Relaxed structures from a DFT study of TiAl3 (I4/mmm); D022 structure, in tension along [110]

They can include metastable forms, forms that only their symmetry keeps from distorting, and reference structures, such as a clean host or a free molecule. Many lattices were held, and may come from another functional.

The crystal (TiAl3), relaxed in r2SCAN with its tensile strain held at 1% and its other strains free:
{"group": "Fmmm", "cell": {"a": 5.403, "b": 5.458, "c": 8.542}, "sites": [["Al", "4a", 0, 0, 0], ["Al", "8f", 0.25, 0.25, 0.25], ["Ti", "4b", 0, 0, 0.5]]}

The crystal (TiAl3), relaxed in r2SCAN with its tensile strain held at 2.5% and its other strains free:
{"group": "Fmmm", "cell": {"a": 5.403, "b": 5.539, "c": 8.515}, "sites": [["Al", "4a", 0, 0, 0], ["Al", "8f", 0.25, 0.25, 0.25], ["Ti", "4b", 0, 0, 0.5]]}

The crystal (TiAl3), relaxed in r2SCAN with its tensile strain held at 5% and its other strains free:
{"group": "Fmmm", "cell": {"a": 5.402, "b": 5.674, "c": 8.469}, "sites": [["Al", "4a", 0, 0, 0], ["Al", "8f", 0.25, 0.25, 0.25], ["Ti", "4b", 0, 0, 0.5]]}

The crystal (TiAl3), relaxed in r2SCAN with its tensile strain held at 7.5% and its other strains free:
{"group": "Fmmm", "cell": {"a": 5.4, "b": 5.809, "c": 8.423}, "sites": [["Al", "4a", 0, 0, 0], ["Al", "8f", 0.25, 0.25, 0.25], ["Ti", "4b", 0, 0, 0.5]]}

The crystal (TiAl3), relaxed in r2SCAN with its tensile strain held at 10% and its other strains free:
{"group": "Fmmm", "cell": {"a": 5.399, "b": 5.944, "c": 8.369}, "sites": [["Al", "4a", 0, 0, 0], ["Al", "8f", 0.25, 0.25, 0.25], ["Ti", "4b", 0, 0, 0.5]]}

The crystal (TiAl3), relaxed in r2SCAN with its tensile strain held at 12.5% and its other strains free:
{"group": "Fmmm", "cell": {"a": 5.398, "b": 6.079, "c": 8.305}, "sites": [["Al", "4a", 0, 0, 0], ["Al", "8f", 0.25, 0.25, 0.25], ["Ti", "4b", 0, 0, 0.5]]}

The crystal (TiAl3), relaxed in r2SCAN with its tensile strain held at 15% and its other strains free:
{"group": "Fmmm", "cell": {"a": 5.393, "b": 6.214, "c": 8.237}, "sites": [["Al", "4a", 0, 0, 0], ["Al", "8f", 0.25, 0.25, 0.25], ["Ti", "4b", 0, 0, 0.5]]}

The crystal (TiAl3), relaxed in r2SCAN with its tensile strain held at 20% and its other strains free:
{"group": "Fmmm", "cell": {"a": 5.391, "b": 6.484, "c": 8.045}, "sites": [["Al", "4a", 0, 0, 0], ["Al", "8f", 0.25, 0.25, 0.25], ["Ti", "4b", 0, 0, 0.5]]}

The crystal (TiAl3), relaxed in r2SCAN with its tensile strain held at 17.5% and its other strains free:
{"group": "Fmmm", "cell": {"a": 5.393, "b": 6.349, "c": 8.152}, "sites": [["Al", "4a", 0, 0, 0], ["Al", "8f", 0.25, 0.25, 0.25], ["Ti", "4b", 0, 0, 0.5]]}

The crystal (TiAl3), relaxed in PBEsol with its tensile strain held at 1% and its other strains free:
{"group": "Fmmm", "cell": {"a": 5.397, "b": 5.452, "c": 8.541}, "sites": [["Al", "4b", 0, 0, 0.5], ["Al", "8f", 0.25, 0.25, 0.25], ["Ti", "4a", 0, 0, 0]]}

The crystal (TiAl3), relaxed in PBEsol with its tensile strain held at 2.5% and its other strains free:
{"group": "Fmmm", "cell": {"a": 5.398, "b": 5.533, "c": 8.513}, "sites": [["Al", "4b", 0, 0, 0.5], ["Al", "8f", 0.25, 0.25, 0.25], ["Ti", "4a", 0, 0, 0]]}

The crystal (TiAl3), relaxed in PBEsol with its tensile strain held at 5% and its other strains free:
{"group": "Fmmm", "cell": {"a": 5.393, "b": 5.668, "c": 8.466}, "sites": [["Al", "4b", 0, 0, 0.5], ["Al", "8f", 0.25, 0.25, 0.25], ["Ti", "4a", 0, 0, 0]]}

The crystal (TiAl3), relaxed in PBEsol with its tensile strain held at 7.5% and its other strains free:
{"group": "Fmmm", "cell": {"a": 5.396, "b": 5.803, "c": 8.42}, "sites": [["Al", "4b", 0, 0, 0.5], ["Al", "8f", 0.25, 0.25, 0.25], ["Ti", "4a", 0, 0, 0]]}

The crystal (TiAl3), relaxed in PBEsol with its tensile strain held at 10% and its other strains free:
{"group": "Fmmm", "cell": {"a": 5.391, "b": 5.938, "c": 8.364}, "sites": [["Al", "4b", 0, 0, 0.5], ["Al", "8f", 0.25, 0.25, 0.25], ["Ti", "4a", 0, 0, 0]]}

The crystal (TiAl3), relaxed in PBEsol with its tensile strain held at 12.5% and its other strains free:
{"group": "Fmmm", "cell": {"a": 5.39, "b": 6.073, "c": 8.303}, "sites": [["Al", "4b", 0, 0, 0.5], ["Al", "8f", 0.25, 0.25, 0.25], ["Ti", "4a", 0, 0, 0]]}

The crystal (TiAl3), relaxed in PBEsol with its tensile strain held at 15% and its other strains free:
{"group": "Fmmm", "cell": {"a": 5.386, "b": 6.208, "c": 8.237}, "sites": [["Al", "4b", 0, 0, 0.5], ["Al", "8f", 0.25, 0.25, 0.25], ["Ti", "4a", 0, 0, 0]]}

The crystal (TiAl3), relaxed in PBEsol with its tensile strain held at 20% and its other strains free:
{"group": "Fmmm", "cell": {"a": 5.386, "b": 6.478, "c": 8.046}, "sites": [["Al", "4b", 0, 0, 0.5], ["Al", "8f", 0.25, 0.25, 0.25], ["Ti", "4a", 0, 0, 0]]}

The crystal (TiAl3), relaxed in PBEsol with its tensile strain held at 17.5% and its other strains free:
{"group": "Fmmm", "cell": {"a": 5.387, "b": 6.343, "c": 8.155}, "sites": [["Al", "4b", 0, 0, 0.5], ["Al", "8f", 0.25, 0.25, 0.25], ["Ti", "4a", 0, 0, 0]]}

The crystal (TiAl3), relaxed in RPBE with its tensile strain held at 1% and its other strains free:
{"group": "Fmmm", "cell": {"a": 5.474, "b": 5.531, "c": 8.659}, "sites": [["Al", "4a", 0, 0, 0], ["Al", "8f", 0.25, 0.25, 0.25], ["Ti", "4b", 0, 0, 0.5]]}

The crystal (TiAl3), relaxed in RPBE with its tensile strain held at 2.5% and its other strains free:
{"group": "Fmmm", "cell": {"a": 5.473, "b": 5.613, "c": 8.632}, "sites": [["Al", "4a", 0, 0, 0], ["Al", "8f", 0.25, 0.25, 0.25], ["Ti", "4b", 0, 0, 0.5]]}

The crystal (TiAl3), relaxed in RPBE with its tensile strain held at 5% and its other strains free:
{"group": "Fmmm", "cell": {"a": 5.47, "b": 5.75, "c": 8.586}, "sites": [["Al", "4a", 0, 0, 0], ["Al", "8f", 0.25, 0.25, 0.25], ["Ti", "4b", 0, 0, 0.5]]}

The crystal (TiAl3), relaxed in RPBE with its tensile strain held at 7.5% and its other strains free:
{"group": "Fmmm", "cell": {"a": 5.467, "b": 5.887, "c": 8.539}, "sites": [["Al", "4a", 0, 0, 0], ["Al", "8f", 0.25, 0.25, 0.25], ["Ti", "4b", 0, 0, 0.5]]}

The crystal (TiAl3), relaxed in RPBE with its tensile strain held at 10% and its other strains free:
{"group": "Fmmm", "cell": {"a": 5.465, "b": 6.023, "c": 8.488}, "sites": [["Al", "4a", 0, 0, 0], ["Al", "8f", 0.25, 0.25, 0.25], ["Ti", "4b", 0, 0, 0.5]]}

The crystal (TiAl3), relaxed in RPBE with its tensile strain held at 12.5% and its other strains free:
{"group": "Fmmm", "cell": {"a": 5.462, "b": 6.16, "c": 8.428}, "sites": [["Al", "4a", 0, 0, 0], ["Al", "8f", 0.25, 0.25, 0.25], ["Ti", "4b", 0, 0, 0.5]]}

The crystal (TiAl3), relaxed in RPBE with its tensile strain held at 15% and its other strains free:
{"group": "Fmmm", "cell": {"a": 5.457, "b": 6.297, "c": 8.364}, "sites": [["Al", "4a", 0, 0, 0], ["Al", "8f", 0.25, 0.25, 0.25], ["Ti", "4b", 0, 0, 0.5]]}

The crystal (TiAl3), relaxed in RPBE with its tensile strain held at 20% and its other strains free:
{"group": "Fmmm", "cell": {"a": 5.452, "b": 6.571, "c": 8.187}, "sites": [["Al", "4a", 0, 0, 0], ["Al", "8f", 0.25, 0.25, 0.25], ["Ti", "4b", 0, 0, 0.5]]}

The crystal (TiAl3), relaxed in RPBE with its tensile strain held at 17.5% and its other strains free:
{"group": "Fmmm", "cell": {"a": 5.454, "b": 6.434, "c": 8.286}, "sites": [["Al", "4a", 0, 0, 0], ["Al", "8f", 0.25, 0.25, 0.25], ["Ti", "4b", 0, 0, 0.5]]}
